Calculated properties

According to PBE+D3(BJ), defect chalcopyrite Ga$_2$HgS$_4$ in #82 (-1% axial strain in the [001] direction) has an electron band mass of 0.20 m_e.
According to PBE, rhombohedral ordered InGa$_{0.5}$Al$_{0.5}$O$_3$ in #146 has an electron band mass of 0.22 m_e.
At the vdW-DF-cx level, monoclinic LiO$_2$Y (under biaxial strain of +2.4% in the (001) plane) shows an electron band mass of 0.47 m_e.
According to PBEsol, rhombohedral CdIn$_2$O$_6$Zn$_2$ in #160 (under biaxial strain of -1.6% in the (11-20) plane) has an electron band mass of 0.12 m_e.
According to PBEsol, rhodochrosite (manganese carbonate) has an electron band mass of 1.42 m_e.
According to PBEsol, orthorhombic CuO$_4$ScSi in #24 (at 3 GPa) (remark: doubtful: it relaxed to a cell whose proportions differ from the given one's by over 8%) has an electron band mass of 0.56 m_e.
At the PBE level, monoclinic Br$_6$Cs$_5$Rb in #10 shows an electron band mass of 0.33 m_e.
According to PBEsol, tetragonal ordered MgSe$_{0.8}$Te$_{0.2}$ in #119 has an electron band mass of 0.19 m_e.
According to PBEsol, rhombohedral ordered LiTa$_{0.5}$Nb$_{0.5}$O$_3$ in #148 (-1.2% axial strain in the [0001] direction) has an electron band mass of 0.61 m_e.
According to PBEsol, tetragonal HfO$_5$W in #107 has an electron band mass of 0.41 m_e.
According to LDA, tetragonal ordered MgS$_{0.8}$Te$_{0.2}$ in #87 (remark: doubtful) has an electron band mass of 0.30 m_e.
At the LDA level, rhombohedral ordered In$_{0.5}$Ga$_{0.5}$Se in #160 (remark: doubtful: the gap is so narrow that the bands may be inverted) shows an electron band mass of 0.06 m_e.
At the rev-vdW-DF2 level, tetragonal InN$_3$ScY in #107 (under biaxial strain of -2% in the (100) plane) (remark: doubtful) shows an electron band mass of 0.29 m_e.
At the PBE level, monoclinic BMgNaO$_3$ in #15 (+1% [100] uniaxial strain, lateral dimensions fixed) shows an electron band mass of 0.46 m_e.
At the PBE level, trigonal ordered In$_{0.25}$Ga$_{0.125}$Al$_{0.625}$N in #156 (+1.6% (0001) biaxial strain, out-of-plane dimension fixed) shows an electron band mass of 0.21 m_e.
According to PW91, trigonal ordered In$_{0.25}$Sc$_{0.625}$Al$_{0.125}$N in #156 (at the lattice parameters of In$_2$Ga$_5$AlN$_8$) has an electron band mass of 0.41 m_e.
According to PBE+D3(BJ), Ga4TeSeS2 in R3m has an electron band mass of 0.14 m_e.
At the LDA level, tetragonal ordered Sn$_{0.2}$Si$_{0.8}$C in #119 (under biaxial strain of +0.75% in the (100) plane) shows an electron band mass of 0.30 m_e.
According to r²SCAN, delafossite CuN$_2$Ta in #166 (-3% axial strain in the [1-100] direction) (remark: doubtful) has an electron band mass of 0.32 m_e.
According to PBEsol+D3(BJ), cubic Li$_8$OS$_3$ in #221 has an electron band mass of 0.51 m_e.
At the PBE level, Al6P3As2Sb in P3m1 (remark: doubtful) shows an electron band mass of 0.23 m_e.
At the PBE level, trigonal Ga$_2$Ge$_2$O$_5$ in #164 shows an electron band mass of 0.21 m_e.
According to r²SCAN, a sheet of ordered Ge$_{0.5}$Sn$_{0.5}$SSe (remark: doubtful) has an electron band mass of 0.38 m_e.
At the PW91 level, orthorhombic Cd$_2$HgS$_2$Se in #44 (at the lattice parameters of HgZn$_2$S$_2$Se) shows an electron band mass of 0.08 m_e.
At the GFN1-xTB (tight binding) level, orthorhombic ordered Hf$_{0.25}$Ti$_{0.75}$O$_2$ in #71 (under biaxial strain of +2.4% in the (001) plane) (remark: doubtful) shows an electron band mass of 1.44 m_e.
According to PBE, rhombohedral Al$_2$BIn$_2$N$_5$ in #160 has an electron band mass of 0.17 m_e.
At the GFN1-xTB (tight binding) level, trigonal ordered WS$_{1.75}$Se$_{0.25}$ in #156 (-3% axial strain in the [11-20] direction) (remark: doubtful: it relaxed to a cell whose proportions differ from the given one's by over 8%) shows an electron band mass of 1.07 m_e.
According to PW91, tetragonal O$_6$PbSr$_2$Ti in #87 has an electron band mass of 0.40 m_e.
According to LDA, VCl2 in C2/m (-1% biaxial strain in the (001) plane) has an electron band mass of 1.55 m_e.
At the LDA level, hexagonal BGaN$_2$ in #189 shows an electron band mass of 0.36 m_e.
According to r²SCAN, brownmillerite In$_2$O$_5$Sr$_2$ has an electron band mass of 0.32 m_e.
At the LDA level, monoclinic ordered Mg$_{0.5}$Hg$_{0.5}$Se in #6 (+1% (001) biaxial strain, out-of-plane dimension fixed) shows an electron band mass of 0.07 m_e.